Simulation summary

VASP (PBEsol) predicts that 4H-SiC, doped with 10^20 cm⁻³ Ga, grown at 1400 °C with anion share 1 has a log10 of the hole concentration in cm⁻³ of 19.40, a base-10 logarithm of the compensating charge per cubic centimeter of 16.18 and a dopant supersaturation of 0.862 eV.